Calculations on amorphous Si51B25Al24 oxide with DFT (r2SCAN) (remark: a learned potential made the glass) yield a static dielectric constant of 4.46.
Calculations on amorphous Ta60Ti40 oxide with DFT (r2SCAN) (remark: a learned potential made the glass) yield a static dielectric constant of 23.8.
Calculations on a-Zn–Ge–In–O (29.8 at.% Zn, 10.5 at.% Ge, 3.5 at.% In and 56.1 at.% O) with DFT (r2SCAN) (remark: a learned potential made the glass) yield a static dielectric constant of 11.5.
With DFT (r2SCAN), we obtain for a-Hf–Al–Si–O–N (26.9 at.% Hf, 6.7 at.% Al, 5.9 at.% Si, 30.3 at.% O and 30.3 at.% N) (remark: a learned potential made the glass) a static dielectric constant of 18.4.
With DFT (r2SCAN), we obtain for amorphous Ag24Si22S54 (remark: a learned potential made the glass) a static dielectric constant of 10.3.
Calculations on a-GeAsTeSe (atomic ratio Ge:As:Te:Se = 32:16:40:12) with DFT (r2SCAN) (remark: a learned potential made the glass) yield a static dielectric constant of 19.0.
Calculations on a-Hf–Al–O–N (30.4 at.% Hf, 9.6 at.% Al, 30 at.% O and 30 at.% N) with DFT (r2SCAN) (remark: a learned potential made the glass) yield a static dielectric constant of 21.7.
Calculations on a-Hf–Ti–La–O (24.4 at.% Hf, 6.1 at.% Ti, 3.4 at.% La and 66.1 at.% O) with DFT (r2SCAN) (remark: a learned potential made the glass) yield a static dielectric constant of 20.5.
With DFT (r2SCAN), we obtain for a-Ti–Bi–Nb–O (25.3 at.% Ti, 4 at.% Bi, 4 at.% Nb and 66.7 at.% O) (remark: a learned potential made the glass) a static dielectric constant of 32.5.
Calculations on a-SbPSe (atomic ratio Sb:P:Se = 40:9:51) with DFT (r2SCAN) (remark: a learned potential made the glass) yield a static dielectric constant of 27.8.
Calculations on a-Nb–La–Hf–O (16.1 at.% Nb, 9.3 at.% La, 6.8 at.% Hf and 67.8 at.% O) with DFT (r2SCAN) (remark: a learned potential made the glass) yield a static dielectric constant of 21.8.
With DFT (r2SCAN), we obtain for a-AsSbTeSe (atomic ratio As:Sb:Te:Se = 6:8:42:44) (remark: a learned potential made the glass) a static dielectric constant of 23.6.
Calculations on a-InGeSe (atomic ratio In:Ge:Se = 16:38:46) with DFT (r2SCAN) (remark: a learned potential made the glass) yield a static dielectric constant of 23.1.
Calculations on a-Si–Y–Al–O (18.2 at.% Si, 11.6 at.% Y, 6.5 at.% Al and 63.6 at.% O) with DFT (r2SCAN) (remark: a learned potential made the glass) yield a static dielectric constant of 8.83.
With DFT (r2SCAN), we obtain for a-GeSbSe (atomic ratio Ge:Sb:Se = 8:35:57) (remark: a learned potential made the glass) a static dielectric constant of 21.1.
Calculations on a-Hf–Nb–Al–O (25.5 at.% Hf, 5.6 at.% Nb, 1.6 at.% Al and 67.3 at.% O) with DFT (r2SCAN) (remark: a learned potential made the glass) yield a static dielectric constant of 19.7.
Calculations on a-Zn–Ga–Hf–O (24.1 at.% Zn, 14.9 at.% Ga, 4.8 at.% Hf and 56.1 at.% O) with DFT (r2SCAN) (remark: a learned potential made the glass) yield a static dielectric constant of 14.1.